Within RPBE//r2SCAN+rVV10, the removal of one surface atom as InCl3(g) on initially clean amorphous InGaZnO4 after adsorption of 6.0 HCl/nm² (cell area 1.16 nm²) (remark: not checked against measurements; a rebuilt layer, which a real surface needn't reach; an upper bound; one patch of a glass that a learned potential made) is found to have a ΔE_rem (minimum over sites found, any ligands supplied by the surface) of 1.13 eV.
The removal of one surface atom as SiCl4(g) on rearranged form of amorphous SiO2 with OH, after replacing 4.1 OH per nm² by Cl (1.45 nm² cell) was studied in r2SCAN+rVV10 (remark: not checked against measurements; a rebuilt layer, which a real surface needn't reach; an upper bound; one patch of a glass that a learned potential made), where its ΔE_rem (minimum over sites found, any ligands supplied by the surface) equals 8.91 eV.
The removal of one surface atom as HfF4(g) on reconstruction of the F-bearing fluorinated (-111) facet of m-HfO2, with 1.5 O removed per nm² and 2 F put in place of each (cell area 1.31 nm²) was studied in HSE06//r2SCAN+rVV10 (remark: not checked against measurements; a rebuilt layer, which a real surface needn't reach; an upper bound), where its ΔE_rem (minimum over sites found, any ligands supplied by the surface) equals 2.05 eV.
Within r2SCAN+rVV10, the removal of one surface atom as Pt(g) on O adsorbed on clean Pt(111), coverage 15.0 nm⁻² (cell area 0.80 nm²) (remark: not checked against measurements; a rebuilt layer, which a real surface needn't reach; an upper bound; r2SCAN+rVV10's magnetism here may be an artefact) is found to have a ΔE_rem (minimum over sites found, any ligands supplied by the surface) of 6.87 eV.
The removal of one surface atom as SiI4(g) on Si(100)(2×1)-H (one H atop each dimer atom) with 3.4 I per nm² substituted for H (cell area 1.18 nm²) was studied in RPBE//r2SCAN+rVV10 (remark: not checked against measurements; an upper bound), where its ΔE_rem (minimum over sites found, any ligands supplied by the surface) equals 5.94 eV.
Within RPBE//r2SCAN+rVV10, the removal of one surface atom as SO(g) on MoS2 monolayer after replacement of 0.7 S/nm² with 2 O per S (cell area 1.40 nm²) (remark: not checked against measurements; an upper bound) is found to have a ΔE_rem (minimum over sites found, any ligands supplied by the surface) of 2.67 eV.
The removal of one surface atom as InF(g) on F-adsorbed InP(110) (θ = 1.4 F/nm², initially adsorbate-free surface) (cell area 1.47 nm²) was studied in RPBE//r2SCAN+rVV10 (remark: not checked against measurements; an upper bound), where its ΔE_rem (minimum over sites found, any ligands supplied by the surface) equals 1.49 eV.
Within rev-vdW-DF2//r2SCAN+rVV10, the removal of one surface atom as AlCl3(g) on Cl adsorbed on clean Al(110), coverage 4.4 nm⁻² (cell area 0.90 nm²) (remark: not checked against measurements; an upper bound) is found to have a ΔE_rem (minimum over sites found, any ligands supplied by the surface) of 1.42 eV.
The removal of one surface atom as MgBr2(g) on surface formed by adsorbing HBr on bare MgO(100) at an areal density of 11.4 nm⁻² (cell area 1.41 nm²) was studied in HSE06//r2SCAN+rVV10 (remark: not checked against measurements; a rebuilt layer, which a real surface needn't reach; an upper bound), where its ΔE_rem (minimum over sites found, any ligands supplied by the surface) equals 2.21 eV.
The removal of one surface atom as Ru(g) on O adsorbed on clean Ru(0001), coverage 7.9 nm⁻² (cell area 0.76 nm²) was studied in r2SCAN+rVV10 (remark: not checked against measurements; an upper bound), where its ΔE_rem (minimum over sites found, any ligands supplied by the surface) equals 8.05 eV.
The removal of one surface atom as Ni(g) on F-adsorbed NiAl(110) (θ = 26.0 F/nm², initially adsorbate-free surface) (cell area 0.92 nm²) was studied in RPBE//r2SCAN+rVV10 (remark: not checked against measurements; a rebuilt layer, which a real surface needn't reach; an upper bound), where its ΔE_rem (minimum over sites found, any ligands supplied by the surface) equals 4.15 eV.
Within RPBE//r2SCAN+rVV10, the removal of one surface atom as TiO(g) on initially bare TiN(100), after replacing 1.4 N per nm² by 2 O each (cell area 0.71 nm²) (remark: not checked against measurements; a rebuilt layer, which a real surface needn't reach; an upper bound) is found to have a ΔE_rem (minimum over sites found, any ligands supplied by the surface) of 5.80 eV.